Simulation summary

crystal, symmetry, functional, mean interband ε2 from 800 to 2500 nm
CaLa2GeN, P4/mmm, r²SCAN, 9.5
TaRh2Pd, P4/mmm, r²SCAN, 29
BaCu2BiSb, P4/nmm, r²SCAN+rVV10, 15
Ti5Ru4Pd, P4/mmm, r²SCAN, 30
Y5In2Ge2, Cmce, r²SCAN, 30
Ti3GaH, Pm-3m, r²SCAN, 49
PaNi2H6, P6/mmm, r²SCAN, 16
Zr3Zn2In, P4/mmm, r²SCAN, 36
Bi2Se, P-3m1, r²SCAN+rVV10, 18
Zr2Ti3Ru, R-3m, r²SCAN, 51
Mg2Sb, P4/nmm, r²SCAN, 14
MnRh2Ir5, I4/mmm, r²SCAN, 97
Cu2Au6In, C2/m, r²SCAN, 33
Zr4SiC2Sb, P-6m2, r²SCAN, 30
NiPd2Au, R-3m, r²SCAN, 38
CaIr4Ge2, P42/mnm, r²SCAN, 24